Simulation summary

[MACE-MPA-0 (machine-learned potential)] Nb6SeS3 [Amm2] (remark: doubtful: it includes the strain energy of another functional's geometry): enthalpy of mixing ΔH_mix from the I4/mmm end members Nb3Se2 and Nb3S2 = -10.55 meV/atom